Compound  Method  Remark  Migration barrier of the pair of substitutional Ti and a vacancy on Ru sites (along [1-210]) [eV]  Migration barrier of the pair of substitutional Ti and a vacancy on Ru sites (along [10-1-2]) [eV]
Ti diffusion along the symmetric tilt grain boundary of hcp Ru with boundary plane (10-11) and tilt axis [1-210]  GGA-PBEsol  the same calculation in r2SCAN missed its lab check  1.85  2.58